Simulation summary

When the etch step (*O)3SiH + HF(g) + HF(g) → (*O)2SiHF + *OH + HF(g) (HF breaking the Si-O back bond, with a second HF as the proton's relay) on α-cristobalite SiO2(101) with 4.9 Si-H per nm² (1.63 nm² cell) is calculated with HSE06-D3(BJ)//r2SCAN+rVV10 (remark: not checked against measurements), the total binding energy of the two coadsorbed reactants relative to the free molecules and surface (negative if bound) is -0.67 eV, the reaction energy from separated reactants to separated products is 0.14 eV, the reaction energy from separated reactants to separated products at the most favorable site found is -0.32 eV and the energy of the adsorbed products relative to the separated reactants is -0.20 eV.